{"compound": "amorphous In-Zn-O with In:Zn = 2:1", "system": "O atom (bonded to 2 In and 1 Zn; 2.90 Å from the defect) at interstitial H (charge -1; as H on metal; nearest metals Zn at 1.6 Å, In at 2.1 Å, In at 3.1 Å, In at 3.6 Å and Zn at 3.6 Å)", "method": "LAK on r2SCAN geometries", "remark": "such values missed their lab check; a learned potential made the glass; usually not the lowest form at this charge", "quadrupole coupling C_Q of ¹⁷O [MHz]": 4.95}
{"compound": "amorphous 3:1:1 indium-gallium-zinc oxide", "system": "O atom (bonded to 3 In and 1 Ga; 2.97 Å from the defect) at an O vacancy holding one H (charge +1; as H on metal; the missing O was bonded to 2 In and 1 Ga; nearest metals Ga at 1.6 Å, In at 2.2 Å, In at 2.6 Å, In at 3.2 Å and In at 3.6 Å)", "method": "r2SCAN", "remark": "such values missed their lab check; a learned potential made the glass", "quadrupole coupling C_Q of ¹⁷O [MHz]": -1.84, "field-gradient asymmetry η": 0.37}
{"compound": "non-crystalline InGaZnO₄ formed by cooling at 3 kelvin per picosecond", "system": "O atom (bonded to 1 In, 2 Ga and 1 Zn at 1.93 to 2.28 Å), defect-free quenched configuration #3", "method": "LAK on r2SCAN geometries", "remark": "such values missed their lab check; a learned potential made the glass", "quadrupole coupling C_Q of ¹⁷O [MHz]": 3.20}
{"compound": "amorphous In-Zn-O with In:Zn = 1:2", "system": "O atom (bonded to 1 In and 3 Zn; 3.88 Å from the defect) at an O vacancy (charge +2; the missing O was bonded to 3 In and 2 Zn; nearest metals Zn at 2.2 Å, In at 2.4 Å, In at 2.4 Å, Zn at 2.4 Å and In at 2.6 Å)", "method": "r2SCAN", "remark": "such values missed their lab check; a learned potential made the glass", "quadrupole coupling C_Q of ¹⁷O [MHz]": -3.11, "field-gradient asymmetry η": 0.15}
{"compound": "amorphous In-Zn oxide (In:Zn = 5:1)", "system": "O atom (bonded to 4 In; 3.51 Å from the defect) at an O vacancy (charge +2; the missing O was bonded to 4 In; nearest metals In at 2.1 Å, In at 2.2 Å, In at 2.4 Å, In at 2.8 Å and In at 3.6 Å)", "method": "LAK on r2SCAN geometries", "remark": "such values missed their lab check; a learned potential made the glass", "quadrupole coupling C_Q of ¹⁷O [MHz]": 2.29}
{"compound": "amorphous 1:4:1 indium-gallium-zinc oxide", "system": "O atom (bonded to 2 Ga and 1 Zn at 1.84 to 1.99 Å), defect-free quenched configuration #2", "method": "r2SCAN", "remark": "such values missed their lab check; a learned potential made the glass", "quadrupole coupling C_Q of ¹⁷O [MHz]": 5.59, "field-gradient asymmetry η": 0.59}
{"compound": "amorphous 1:3:6 indium-gallium-zinc oxide", "system": "O atom (bonded to 1 Ga and 3 Zn; 3.15 Å from the defect) at an O vacancy (charge 0; the missing O was bonded to 1 Ga and 3 Zn; nearest metals Zn at 1.5 Å, Ga at 1.5 Å, Zn at 2.0 Å, Zn at 2.3 Å and Zn at 3.4 Å)", "method": "LAK on r2SCAN geometries", "remark": "such values missed their lab check; a learned potential made the glass", "quadrupole coupling C_Q of ¹⁷O [MHz]": -2.97}
{"compound": "amorphous In-Ga oxide (In:Ga = 3:1)", "system": "O atom (bonded to 2 In and 1 Ga; to 3 In and 1 Ga without the defect; 2.69 Å from the defect) at interstitial H (charge -1; as H on metal; nearest metals In at 1.8 Å, In at 1.9 Å, Ga at 3.1 Å, In at 3.2 Å and In at 3.4 Å)", "method": "r2SCAN", "remark": "such values missed their lab check; a learned potential made the glass; usually not the lowest form at this charge; includes a lasting rearrangement of the glass", "quadrupole coupling C_Q of ¹⁷O [MHz]": -4.13, "field-gradient asymmetry η": 0.82}
{"compound": "amorphous Ga-Zn-O with Ga:Zn = 5:1", "system": "O atom (bonded to 2 Ga and 2 Zn at 1.86 to 2.14 Å), defect-free quenched configuration #1", "method": "r2SCAN", "remark": "such values missed their lab check; a learned potential made the glass", "quadrupole coupling C_Q of ¹⁷O [MHz]": -2.10, "field-gradient asymmetry η": 0.74}
{"compound": "amorphous Ga-Zn-O with Ga:Zn = 1:1", "system": "O atom (bonded to 1 Ga and 3 Zn; 3.87 Å from the defect) at interstitial H (charge -1; as H on metal; nearest metals Zn at 1.7 Å, Zn at 1.8 Å, Ga at 2.5 Å, Zn at 3.1 Å and Ga at 3.3 Å)", "method": "r2SCAN", "remark": "such values missed their lab check; a learned potential made the glass; usually not the lowest form at this charge", "quadrupole coupling C_Q of ¹⁷O [MHz]": -3.26, "field-gradient asymmetry η": 0.80}
{"compound": "amorphous 2:1:2 indium-gallium-zinc oxide", "system": "O atom (bonded to 2 In and 1 Zn; 3.65 Å from the defect) at an O vacancy (charge +2; the missing O was bonded to 1 In, 1 Ga and 1 Zn; nearest metals Zn at 2.3 Å, Ga at 2.7 Å, In at 3.0 Å, In at 3.1 Å and Ga at 3.4 Å)", "method": "LAK on r2SCAN geometries", "remark": "such values missed their lab check; a learned potential made the glass", "quadrupole coupling C_Q of ¹⁷O [MHz]": 3.76}
{"compound": "amorphous 10:1:1 indium-gallium-zinc oxide", "system": "O atom (bonded to 4 In; 3.49 Å from the defect) at interstitial H (charge -1; as a hydroxyl; nearest metals In at 2.4 Å, In at 2.5 Å, In at 2.6 Å, In at 2.7 Å and In at 2.9 Å)", "method": "HSE06 on r2SCAN geometries", "remark": "such values missed their lab check; a learned potential made the glass; the structure isn't a minimum in HSE06; it may ionize in a larger cell; metals trap two of the electrons, and in HSE06 such forms are almost never as stable as charge +1; includes a lasting rearrangement of the glass", "quadrupole coupling C_Q of ¹⁷O [MHz]": 2.31}
{"compound": "amorphous 1:3:2 indium-gallium-zinc oxide", "system": "O atom (bonded to 2 Ga and 1 Zn at 1.84 to 2.03 Å), defect-free quenched configuration #5", "method": "LAK on r2SCAN geometries", "remark": "such values missed their lab check; a learned potential made the glass", "quadrupole coupling C_Q of ¹⁷O [MHz]": 3.61}
{"compound": "amorphous In-Ga-Zn oxide (In:Ga:Zn = 2:1:1)", "system": "O atom (bonded to 3 Ga at 1.86 to 1.97 Å), defect-free, quenched sample 7", "method": "LAK on r2SCAN geometries", "remark": "such values missed their lab check; a learned potential made the glass", "quadrupole coupling C_Q of ¹⁷O [MHz]": 5.53}
{"compound": "amorphous-phase Ga₂O₃", "system": "O atom (bonded to 3 Ga; 3.73 Å from the defect) at interstitial H (charge -1; as a hydroxyl; nearest metals Ga at 2.6 Å, Ga at 2.6 Å, Ga at 2.8 Å, Ga at 2.8 Å and Ga at 2.9 Å)", "method": "LAK on r2SCAN geometries", "remark": "such values missed their lab check; a learned potential made the glass; metals trap two of the electrons, and in HSE06 such forms are almost never as stable as charge +1", "quadrupole coupling C_Q of ¹⁷O [MHz]": 3.38}
{"compound": "amorphous In-Zn-O with In:Zn = 1:5", "system": "O atom (bonded to 4 Zn; 3.36 Å from the defect) at an O vacancy (charge 0; the missing O was bonded to 4 Zn; nearest metals Zn at 1.4 Å, Zn at 1.7 Å, Zn at 2.1 Å, Zn at 2.5 Å and Zn at 3.6 Å)", "method": "HSE06 on r2SCAN geometries", "remark": "such values missed their lab check; a learned potential made the glass; the sign means little, as η is near 1", "quadrupole coupling C_Q of ¹⁷O [MHz]": 3.84}
{"compound": "amorphous 4:2:3 indium-gallium-zinc oxide", "system": "O atom (bonded to 2 In and 1 Ga; to 3 In and 1 Ga without the defect; 2.34 Å from the defect) at an O vacancy (charge +2; the missing O was bonded to 2 In, 1 Ga and 1 Zn; nearest metals Ga at 2.1 Å, In at 2.4 Å, In at 2.5 Å, Zn at 2.7 Å and In at 3.0 Å)", "method": "r2SCAN", "remark": "such values missed their lab check; a learned potential made the glass", "quadrupole coupling C_Q of ¹⁷O [MHz]": 3.58, "field-gradient asymmetry η": 0.62}
{"compound": "amorphous 2:2:1 indium-gallium-zinc oxide", "system": "O atom (bonded to 3 In and 1 Zn; 3.20 Å from the defect) at interstitial H (charge -1; as H on metal; nearest metals Zn at 1.6 Å, In at 2.0 Å, In at 3.3 Å, Ga at 3.4 Å and In at 3.6 Å)", "method": "LAK on r2SCAN geometries", "remark": "such values missed their lab check; a learned potential made the glass; usually not the lowest form at this charge; includes a lasting rearrangement of the glass", "quadrupole coupling C_Q of ¹⁷O [MHz]": -1.68}
{"compound": "amorphous In-Ga-O with In:Ga = 1:1", "system": "O atom (bonded to 2 In and 2 Ga at 1.87 to 2.33 Å), defect-free quenched configuration #4", "method": "LAK on r2SCAN geometries", "remark": "such values missed their lab check; a learned potential made the glass", "quadrupole coupling C_Q of ¹⁷O [MHz]": -2.21}
{"compound": "amorphous 4:1:1 indium-gallium-zinc oxide", "system": "O atom (bonded to 4 In; 3.36 Å from the defect) at an O vacancy holding one H (charge -1; as H on metal; the missing O was bonded to 3 In and 1 Zn; nearest metals Ga at 1.7 Å, In at 1.7 Å, In at 2.5 Å, In at 2.9 Å and Zn at 3.2 Å)", "method": "HSE06 on r2SCAN geometries", "remark": "such values missed their lab check; a learned potential made the glass; metals trap two of the electrons, and in HSE06 such forms are almost never as stable as charge +1", "quadrupole coupling C_Q of ¹⁷O [MHz]": -2.26}
{"compound": "amorphous In2O3", "system": "O atom (bonded to 4 In; 2.63 Å from the defect) at interstitial H (charge -1; as a hydroxyl; nearest metals In at 2.6 Å, In at 2.7 Å, In at 2.8 Å, In at 2.9 Å and In at 3.0 Å)", "method": "HSE06 on r2SCAN geometries", "remark": "such values missed their lab check; a learned potential made the glass; metals trap two of the electrons, and in HSE06 such forms are almost never as stable as charge +1; includes a lasting rearrangement of the glass", "quadrupole coupling C_Q of ¹⁷O [MHz]": -2.73}
{"compound": "amorphous In-Zn-O with In:Zn = 1:3", "system": "O atom (bonded to 2 In and 2 Zn at 1.94 to 2.15 Å), defect-free quenched configuration #4", "method": "HSE06 on r2SCAN geometries", "remark": "such values missed their lab check; a learned potential made the glass; the sign means little, as η is near 1", "quadrupole coupling C_Q of ¹⁷O [MHz]": 2.07}
{"compound": "amorphous 3:1:2 indium-gallium-zinc oxide", "system": "O atom (bonded to 3 In and 1 Zn; 3.32 Å from the defect) at an O vacancy holding one H (charge +1; as H on metal; the missing O was bonded to 3 In and 1 Zn; nearest metals Zn at 1.7 Å, In at 2.2 Å, In at 2.5 Å, In at 2.6 Å and In at 3.4 Å)", "method": "HSE06 on r2SCAN geometries", "remark": "such values missed their lab check; a learned potential made the glass; includes a lasting rearrangement of the glass", "quadrupole coupling C_Q of ¹⁷O [MHz]": -1.38}
{"compound": "amorphous Ga-Zn-O with Ga:Zn = 2:1", "system": "O atom (bonded to 1 Ga and 2 Zn at 1.82 to 1.99 Å) (the higher in coupling of 2 such), defect-free quenched configuration #1", "method": "LAK on r2SCAN geometries", "remark": "such values missed their lab check; a learned potential made the glass", "quadrupole coupling C_Q of ¹⁷O [MHz]": 3.94}
{"compound": "amorphous In-Ga-O with In:Ga = 1:5", "system": "O atom (bonded to 3 Ga; 3.00 Å from the defect) at interstitial H (charge -1; as a hydroxyl; nearest metals Ga at 2.4 Å, Ga at 2.7 Å, In at 2.7 Å, Ga at 2.9 Å and Ga at 3.6 Å)", "method": "LAK on r2SCAN geometries", "remark": "such values missed their lab check; a learned potential made the glass; metals trap two of the electrons, and in HSE06 such forms are almost never as stable as charge +1; includes a lasting rearrangement of the glass", "quadrupole coupling C_Q of ¹⁷O [MHz]": 5.00}
{"compound": "amorphous 1:1:2 indium-gallium-zinc oxide", "system": "O atom (bonded to 2 Ga and 1 Zn; 3.46 Å from the defect) at an O vacancy (charge +2; the missing O was bonded to 2 Ga and 1 Zn; nearest metals Zn at 1.9 Å, Ga at 2.2 Å, Zn at 2.5 Å, Zn at 2.6 Å and Ga at 2.9 Å)", "method": "LAK on r2SCAN geometries", "remark": "such values missed their lab check; a learned potential made the glass; includes a lasting rearrangement of the glass", "quadrupole coupling C_Q of ¹⁷O [MHz]": 5.12}
{"compound": "amorphous 2:1:3 indium-gallium-zinc oxide", "system": "O atom (bonded to 3 In and 1 Zn; to 2 In and 2 Zn without the defect; 3.20 Å from the defect) at interstitial H (charge +1; as a hydroxyl; nearest metals Zn at 2.4 Å, Zn at 2.4 Å, In at 2.7 Å, In at 2.8 Å and In at 2.8 Å)", "method": "r2SCAN", "remark": "such values missed their lab check; a learned potential made the glass", "quadrupole coupling C_Q of ¹⁷O [MHz]": 1.80, "field-gradient asymmetry η": 0.28}
{"compound": "amorphous In-Zn oxide (In:Zn = 1:1)", "system": "O atom (bonded to 3 In and 1 Zn; 3.63 Å from the defect) at interstitial H (charge -1; as H on metal; nearest metals Zn at 1.8 Å, In at 1.9 Å, Zn at 2.0 Å, Zn at 3.0 Å and In at 3.1 Å)", "method": "LAK on r2SCAN geometries", "remark": "such values missed their lab check; a learned potential made the glass; it may ionize in a larger cell; usually not the lowest form at this charge", "quadrupole coupling C_Q of ¹⁷O [MHz]": 1.74}
{"compound": "amorphous In-Ga-O with In:Ga = 2:1", "system": "O atom (bonded to 3 In; 3.80 Å from the defect) at interstitial H (charge +1; as a hydroxyl; nearest metals In at 2.5 Å, In at 2.6 Å, Ga at 2.6 Å, In at 2.6 Å and In at 2.7 Å)", "method": "r2SCAN", "remark": "such values missed their lab check; a learned potential made the glass; the sign means little, as η is near 1", "quadrupole coupling C_Q of ¹⁷O [MHz]": -1.82, "field-gradient asymmetry η": 0.96}